ScLaO3 (No. 10) by PBE → lattice constant a 6.043 Å, lattice constant b 3.761 Å, lattice constant c 6.335 Å, density 5.358 g/cm³, mean distance to the nearest neighbour 2.198 Å, β of the conventional cell 93.32 °; vs measured: ScLaO3 (perovskite, Pnma): density = 5.786 g/cm³ (from unit-cell volume)
ZrHfSr2O6 (No. 25), at 6 gigapascals by PBEsol → lattice constant a 4.061 Å, lattice constant b 8.130 Å, lattice constant c 4.087 Å, density 6.656 g/cm³, mean distance to the nearest neighbour 2.153 Å, shortest distance from O to its first shell of neighbours 1.997 Å
Sn2Ge2S7Se (No. 156), at 8 gigapascals by PBE+D3(BJ) → lattice constant a 3.485 Å, lattice constant c 20.95 Å, density 5.171 g/cm³, mean distance to the nearest neighbour 2.476 Å, shortest distance from Sn to its first shell of neighbours 2.516 Å, longest distance from Sn to its first shell of neighbours 2.621 Å
Sr3Mn6Si2 (I-42m) by PBE → lattice constant a 9.445 Å, lattice constant c 9.615 Å
Hf3P2S3 (No. 189) by PBE → lattice constant a 7.113 Å, lattice constant c 3.566 Å, density 7.372 g/cm³, mean distance to the nearest neighbour 2.568 Å, shortest distance from Hf to its first shell of neighbours 2.488 Å, longest distance from Hf to its first shell of neighbours 2.809 Å
Bi8AuPd (No. 21), under biaxial strain of -2% in the (100) plane by r²SCAN → lattice constant a 6.814 Å, lattice constant b 12.60 Å, lattice constant c 6.688 Å, density 11.42 g/cm³, mean distance to the nearest neighbour 2.937 Å, shortest distance from Au to its first shell of neighbours 2.996 Å
GeSi4C5 (No. 82) by PBEsol → lattice constant a 6.966 Å, lattice constant c 4.408 Å, density 3.805 g/cm³, mean distance to the nearest neighbour 1.897 Å, shortest distance from C to its first shell of neighbours 1.887 Å, longest distance from C to its first shell of neighbours 1.979 Å
SnFe5Tb (No. 62) by PBE → lattice constant a 8.169 Å, lattice constant b 4.996 Å, lattice constant c 10.40 Å